{"compound": "Nb", "space_group": "Im-3m", "system": "Al on Nb's site next to a vacancy of Nb, in the lowest form on its migration path", "method": "RPBE", "remark": "a rival form or path lies close; the same calculation in PBEsol missed its lab check", "P_min, lowest principal value of the elastic dipole tensor Pij (P > 0 for expansion) [eV]": -11.8, "median of the three elastic dipole tensor eigenvalues (positive when the crystal tends to expand) [eV]": -11.8, "elastic dipole tensor, max. principal value (> 0 for expansion) [eV]": -8.7}
{"compound": "sulfur on the Al sublattice at the Σ3 (112)[1-10] symmetric tilt grain boundary in RuAl with the CsCl structure", "system": "2.29 at/nm² of solute", "method": "r2SCAN + Landauer transport", "remark": "this method missed its lab check on pure metals' clean boundaries; may not be converged", "segregation-induced change in GB specific resistance [fΩ m²]": 0.152, "Sharvin-corrected specific resistance [fΩ m²]": 0.807, "⟨R⟩, average electron reflection probability [%]": 52.5, "G/A (Landauer) [×10¹⁵ S/m²]": 0.6501}
{"compound": "magnesium- and silicon-codoped wurtzite AlN, with 16.7% and 16.7% of cation sites occupied, respectively", "system": "(0001) film, εxx = εyy = -1%, single SQS cell (Al32Mg8Si8N48)", "method": "DFT (LDA)", "remark": "the same calculation in r2SCAN+rVV10 missed its lab check", "optical dielectric constant normal to the c-axis": 4.49, "electronic contribution-only relative permittivity ε∞,33, 3 ∥ c": 4.73}
{"compound": "acidic Si–O hydrolysis (cluster: Si(OH)2F-OSiH3, model for: SiO2, etchant: aq. H3O⁺)", "system": "4 extra explicit H2O, [etchant] = 1 M, associative pathway", "method": "ωB97M-V/C-PCM//B3LYP-D4", "remark": "this method missed its lab check; probably too high, as the hydronium must stay beside the bond", "G(TS4) − G(separated reactants) for Si-O cleavage at 25 °C [kJ/mol]": 71.3, "Gibbs free energy change from the separated reactants to the product complex at 25 °C [kJ/mol]": 52.4}
{"compound": "electron-induced loss of a singly charged hydrogen cation from gas-phase TiH3Cl leaving neutral TiH2Cl and 2 free electrons", "method": "B2GP-PLYP-D3(BJ)//ωB97X-D3(BJ)", "remark": "not checked against measurements", "0 K thermochemical threshold energy [eV]": 15.82}
{"compound": "scandium trialuminide", "space_group": "Pm-3m", "system": "vacancy-assisted Cu migration, Al-site substitutional–vacancy pair, vacancy also on the Al site", "method": "optB86b-vdW on r2SCAN geometries", "remark": "not checked against measurements", "binding energy of the solute–vacancy pair (positive values mean binding) [eV]": -0.10}
{"compound": "clean, 2×1-reconstructed (001) face of silicon", "system": "band of the Si-H stretch of SiH2 bonded to two Si (2 modes per cell) at the reacting site after the step Si2H6(g) → Si2H5* + H* (at the two atoms of one dimer (bare Si and bare Si)), simulation cell of 2.4 nm²", "method": "DFT-PBEsol", "remark": "the product may have lower forms", "mean length of the bonds involved in the stretch [Å]": 1.502}
{"compound": "GaN(10-10) with NH2 on every surface Ga and H on every surface N, one per atom", "system": "reaction NH2* + H2S → SH* + NH3 (surface group's replacement), surface supercell of 0.99 nm²", "method": "HSE06-D3(BJ)//r2SCAN+rVV10", "remark": "not checked against measurements", "ΔE_ads before reaction (negative if bound) [eV]": -0.45, "ΔE_rxn from the separated reactants to the separated products [eV]": -0.64, "reaction energy from separated reactants to separated products, best site found [eV]": -0.79, "reaction energy to the adsorbed product state, referenced to the separated reactants, before desorption [eV]": -1.01, "desorption energy of the gaseous product [eV]": 0.37}
{"compound": "diamond (carbon)", "system": "Ir at a substitutional site, charge +1, defect conc. 1E20 cm-3, w/o free-carrier scattering", "method": "PBEsol (partly with r2SCAN force constants) + T-matrix and Boltzmann transport", "remark": "the same calculation in r2SCAN missed its lab check on dopants that give free carriers; from a small supercell, whose images affect the defect strongly", "mean inverse phonon lifetime at 4 THz from defect-induced force-constant changes alone [ns⁻¹]": 0.13, "mean inverse phonon lifetime at 6 THz from defect-induced force-constant changes alone [ns⁻¹]": 0.71, "mean inverse phonon lifetime at 8 THz from defect-induced force-constant changes alone [ns⁻¹]": 2.5, "mean inverse phonon lifetime at 12 THz from defect-induced force-constant changes alone [ns⁻¹]": 28, "mean inverse phonon lifetime at 16 THz from defect-induced force-constant changes alone [ns⁻¹]": 160, "mean inverse phonon lifetime at 24 THz from defect-induced force-constant changes alone [ns⁻¹]": 86}
{"compound": "molybdenum tribromide", "space_group": "P63/mcm", "method": "optB88-vdW//rev-vdW-DF2", "remark": "not checked against measurements; has imaginary modes; open d shells are described poorly without a U", "Gibbs free energy of formation at 200 °C from solid Mo and Br2 gas at 1 bar (harmonic approximation) [eV per atom]": -0.567, "Gibbs free energy of formation at 300 °C from solid Mo and Br2 gas at 1 bar (harmonic approximation) [eV per atom]": -0.510, "Gibbs free energy of formation at 400 °C from solid Mo and Br2 gas at 1 bar (harmonic approximation) [eV per atom]": -0.453}
{"compound": "bare CoSi2(111), ending in a Si-Co-Si trilayer", "system": "F atom (bonded to Si; one of 2 alike) of intact adsorbed SiF2, coverage 0.91 per nm²", "method": "RPBE ΔSCF on r2SCAN+rVV10 geometries", "remark": "not checked against measurements", "F 1s XPS chemical shift referenced to F bonded to Si in the free SiF2 molecule after addition of the adsorbate-free surface's work function [eV]": -2.39}
{"compound": "gas-phase reaction Hf(OtBu)4 + NH3 → Hf(NH2)(OtBu)3 + tBuOH", "method": "ωB97M(2)//PBE0-D3(BJ)", "remark": "not checked against measurements; the saddle lies below the separated products; the barrier from the reactants' complex may be much higher", "Δ‡H (one step, 298 K, from separated reactants) [kJ/mol]": 32.9}
{"compound": "amorphous SiO2 after drying, with 1.4 free OH/nm² and exposed, strained Si centers", "system": "C atom (in C2H6Ga; bonded to 3 H and Ga; one of 2 alike) of reacted GaMe3 (split into C2H6Ga (on O) and CH3 (on Si)), surface coverage 0.69 nm⁻²", "method": "PBEsol ΔSCF on r2SCAN+rVV10 geometries", "remark": "not checked against measurements; one small patch, and a learned potential made the glass; the surface is metastable, as it has a lower form; other products may be lower", "C 1s core-level shift relative to C bonded to 3 H and Ga in gas-phase GaMe3 [eV]": 0.12}
{"compound": "pair of neutral Al and Se atoms in vacuum", "system": "lowest electronic state found, head-on collision, vs. center-of-mass energy", "method": "scalar-relativistic MP2", "remark": "not checked against measurements", "r_min at 1000 eV [Å]": 0.4815, "r_min at 3000 eV [Å]": 0.3173}
{"compound": "amorphous InGaZnO4 of low density (5.53 g/cm³)", "system": "In atom (neighbours O at 2.12, 2.14, 2.15 and 2.37 Å; nearest metal Zn at 3.15 Å; 3.22 Å from the defect) with the most spin in its sphere at an O vacancy holding one H (charge 0; as H on metal; the missing O was bonded to 1 In, 1 Ga and 1 Zn; nearest metals Zn at 1.8 Å, In at 2.4 Å, Ga at 2.8 Å, In at 3.2 Å and Zn at 3.4 Å)", "method": "HSE06 on r2SCAN geometries", "remark": "a learned potential made the glass; it may ionize in a larger cell; this form is never the stable one in HSE06", "spin-up minus spin-down s-electron count in the atomic PAW sphere [electrons]": 0.212, "p-electron spin moment of the atom within its PAW sphere [electrons]": 0.075, "d contribution to the atomic spin moment inside the PAW sphere [electrons]": 0.006}
{"compound": "wurtzite Al0.75Sc0.25N with La on 8.33% of the cation sites", "system": "(0001) film at 0% biaxial strain, one quasi-random Al32Sc12La4N48 cell, lowest unconstrained path found for polarization reversal in 48 formula units", "method": "r2SCAN+rVV10", "remark": "not checked against measurements", "energy barrier to polarisation reversal, ΔEb [meV per formula unit]": 62.7}